DFT results

PBEsol run on monoclinic HfPbGe₂O₈ in C2/m, no. 12 finished: isotropic aggregate VS = 3.416 km s⁻¹, elastic-constant Debye temperature TD = 505.7 K
PBEsol run on orthorhombic ReNbB₂ in Amm2, no. 38 finished: isotropic aggregate VS = 3.848 km s⁻¹, elastic-constant Debye temperature TD = 583.1 K
PBEsol run on monoclinic CaPb₂MoO₆ in C2/m, no. 12 finished: isotropic aggregate VS = 2.197 km s⁻¹, elastic-constant Debye temperature TD = 305.5 K
PBEsol run on triclinic NbV₃Au₂ in P1̄, no. 2 finished: isotropic aggregate VS = 2.238 km s⁻¹, elastic-constant Debye temperature TD = 303.4 K
PBEsol run on orthorhombic ScZnGaAl in Pmmm, no. 47 finished: isotropic aggregate VS = 3.612 km s⁻¹, elastic-constant Debye temperature TD = 468.5 K
PBEsol run on orthorhombic B₄PAs₂Sb in Pmm2, no. 25 finished: isotropic aggregate VS = 4.863 km s⁻¹, elastic-constant Debye temperature TD = 660.3 K
SOGGA run on tetragonal SrCa₃Au₂Sb₂ in P4̄m2, no. 115 finished: isotropic aggregate VS = 2.067 km s⁻¹, elastic-constant Debye temperature TD = 230.6 K
PBEsol run on monoclinic Y₂SeS₂ in C2/c, no. 15 finished: isotropic aggregate VS = 2.744 km s⁻¹, elastic-constant Debye temperature TD = 305.6 K